Simulation summary

WC (P-6m2), dissolved Zr, rich limits set by the pure elements or spontaneous vacancies, ignoring other compounds by optB86b-vdW on r2SCAN geometries (remark: the same calculation in r2SCAN missed its lab check; may not be converged with the cell's size; this route is in doubt) => equilibrium activation energy of diffusion by W vacancies, from its most stable site (W-rich) 9.82 eV, equilibrium activation energy of diffusion by W vacancies, from its most stable site (C-rich) 9.33 eV